Within r²SCAN on HSE06 geometries, Ti incorporated on the Hf sublattice next to Lu incorporated on the Hf sublattice in m-hafnium oxide (charge 0, spin 1/2, about C1 symmetry, nucleus: Hf with 7 O at 2.04 to 2.23 Å, 2.23 Å from the atom with the most spin) (remark: hardly checked against measurements for such a metal; the isotropic part lacks core polarization) is found to have an isotropic ¹⁷⁷Hf hyperfine coupling a of -13.9 MHz and an axial ¹⁷⁷Hf hyperfine coupling b (A∥ = a + 2b) of -0.55 MHz.